{"compound": "trigonal ordered HfSe0.5Te1.5", "space_group": "P3m1", "system": "neutral V_Hf defect (next to 3 Se and 3 Te), calculated in a cell of 24 atoms", "method": "PBE+D3(BJ)", "N(E) within ~0.4 eV of E_F [states/eV per atom]": 0.357}
{"compound": "cubic FeIn2O4", "space_group": "Fd-3m", "method": "DFT-PBEsol", "remark": "doubtful", "N(E) within ~0.4 eV of E_F [states/eV per atom]": 0.437, "degree of spin polarisation around E_F [%]": -93.94}
{"compound": "rhombohedral TiAlC2", "space_group": "R-3m", "system": "neutral Al_Ti defect, calculated in a cell of 28 atoms", "method": "DFT-PBE", "N(E) within ~0.4 eV of E_F [states/eV per atom]": 0.441}
{"compound": "Hf2Ti2C3N", "space_group": "R3m", "method": "DFT-PBE", "N(E) within ~0.4 eV of E_F [states/eV per atom]": 0.189}
{"compound": "geversite (PtSb2)", "system": "In_Sb defect, 1 in every 16 substituted", "method": "DFT-r2SCAN", "N(E) within ~0.4 eV of E_F [states/eV per atom]": 0.283}
{"compound": "cubic AuLi3", "space_group": "Fm-3m", "method": "DFT-r2SCAN", "N(E) within ~0.4 eV of E_F [states/eV per atom]": 0.308}
{"compound": "hexagonal TaC", "space_group": "P6_3mc", "method": "DFT-r2SCAN", "N(E) within ~0.4 eV of E_F [states/eV per atom]": 0.336}
{"compound": "ZrAlB4", "space_group": "Pmmm", "system": "Cd substituting for Al, under +1% of biaxial strain in the (001) plane ({10-10} on the underlying hexagonal axes), 25% Cd", "method": "LAK", "N(E) within ~0.4 eV of E_F [states/eV per atom]": 0.152}